Computed values

AlCuNiTi (No. 44) | BEEF-vdW | density of electronic states g(E) within roughly 0.4 eV on either side of the Fermi level: 0.543 states/eV per atom
HfInPd (No. 157) | r2SCAN+SOC | density of electronic states g(E) within roughly 0.4 eV on either side of the Fermi level: 0.432 states/eV per atom